Calculated properties

Calculations on Pca2₁ Hf0.5Zr0.5O2 with Al on 6.25% and Ta on 6.25% of the cation sites (Hf14Zr14Al2Ta2O64 SQS supercell, one configuration, matched to the polar phase's (001) plane at 0% biaxial strain, own lowest-energy orientation) with r2SCAN+rVV10 yield a CN_eff(Ta) of 6.5, a mean interatomic distance from Ta to its bonded neighbors of 2.037 Å, a CN_eff(O) of 3.3 and a mean interatomic distance from O to its bonded neighbors of 2.111 Å.

With r2SCAN+rVV10, we obtain for Pca2₁ ZrO2 with Mg on 6.25% and Ta on 12.5% of the cation sites (stress-free, Zr26Ta4Mg2O64 SQS supercell, one configuration) a CN_eff(Ta) of 6.5, a mean interatomic distance from Ta to its bonded neighbors of 2.040 Å, a CN_eff(Zr) of 6.6, a mean interatomic distance from Zr to its bonded neighbors of 2.139 Å, a CN_eff(Mg) of 6.2 and a mean interatomic distance from Mg to its bonded neighbors of 2.150 Å.